{"formula": "InNiRbCl₆", "sg": "P312", "xc": "r2SCAN", "volume [Å³ per atom]": 29.2}
{"formula": "TiNi6Al", "sg": "P4/mmm", "xc": "HSE06", "volume [Å³ per atom]": 11.1}